Simulation summary

| compound | system | method | remark | average relative displacement of anions and cations on polarization reversal [Å] | path-averaged effective charge of an anion [e] |
|---|---|---|---|---|---|
| Pca2₁ HfO2 with 3.12% Ba on cation sites, compensated by vacancies on 1.56% of O sites | (111) film at -3% biaxial strain, one quasi-random Hf31BaO63 cell, uniform polarization reversal with oxygen crossing the cation planes, through Pbcm | r2SCAN+rVV10 | - | 0.612 | -2.05 |
| FE o-phase HfO2 (Pca2_1) containing substitutional Al (12.5% of cations, filling adjacent bc cation planes in turn) and compensating O vacancies (3.12% of O sites) | stress-free, Hf28Al4O62 cell, uniform polarization reversal with oxygen crossing the cation planes, through Pbcm | r2SCAN+rVV10 | - | 0.869 | -2.01 |
| Pca2₁ HfO2 with 3.12% Mg on cation sites, compensated by vacancies on 1.56% of O sites | (001) film at +1% biaxial strain, one quasi-random Hf31MgO63 cell, uniform polarization reversal through the tetragonal structure | r2SCAN+rVV10 | the tetragonal structure is distorted | 0.524 | -1.91 |
| Pca2₁ ZrO2 with 3.12% Sr on cation sites, compensated by vacancies on 1.56% of O sites | (001) film at -1% biaxial strain, one quasi-random Zr31SrO63 cell, uniform polarization reversal through the tetragonal structure | r2SCAN+rVV10 | - | 0.541 | -2.02 |
| Gd/Ta co-substituted Pca2₁ Hf0.5Zr0.5O2 (Gd on 6.25% of cation sites, Ta on 6.25% of cation sites) | stress-free, one quasi-random Hf14Zr14Gd2Ta2O64 cell, uniform polarization reversal with the polar and spacer layers swapping roles | r2SCAN+rVV10 | - | 0.573 | -1.96 |
| polar orthorhombic (Pca21) HfO2 with Sr on 3.12% of the cation sites and compensating vacancies on 1.56% of the O sites | (001) film at -1% biaxial strain, one quasi-random Hf31SrO63 cell, uniform polarization reversal with the polar and spacer layers swapping roles | r2SCAN+rVV10 | - | 0.554 | -1.99 |
| Gd/Nb co-substituted Pca2₁ HfO2 (Gd on 12.5% of cation sites, Nb on 12.5% of cation sites) | stress-free, one quasi-random Hf24Gd4Nb4O64 cell, uniform polarization reversal with the polar and spacer layers swapping roles | r2SCAN+rVV10 | - | 0.566 | -1.96 |
| polar o-phase of HfO2 (space group Pca2_1) doped with W at 12.5% of cation sites and charge-balanced by vacancies on 6.25% of cation sites | stress-free, one quasi-random Hf26W4O64 cell, uniform polarization reversal through the tetragonal structure | r2SCAN+rVV10 | the tetragonal structure is distorted | 0.551 | -1.96 |
| wz-AlN:Zn,Si with 8.33% Zn and 8.33% Si as percentages of all cation sites | (0001) film at -2% biaxial strain, one quasi-random Al40Zn4Si4N48 cell, uniform polarization reversal through the layered hexagonal structure | r2SCAN+rVV10 | - | 1.258 | -2.92 |
| cation–anion codoped Pca2₁ ZrO2 (Gd on 6.25% of cation sites, F on 3.12% of anion sites) | stress-free, one quasi-random Zr30Gd2O62F2 cell, uniform polarization reversal with the polar and spacer layers swapping roles | r2SCAN+rVV10 | - | 0.553 | -1.93 |
| HfO2, polar orthorhombic Pca21 structure, O sublattice 1.56% vacant with no charge compensation | stress-free, Hf32O63 cell, uniform polarization reversal through the tetragonal structure | r2SCAN+rVV10 | - | 0.588 | -1.95 |
| polar orthorhombic (Pca21) HfO2 | (101) film at +2% biaxial strain, uniform polarization reversal through the tetragonal structure | r2SCAN+rVV10 | - | 0.535 | -1.92 |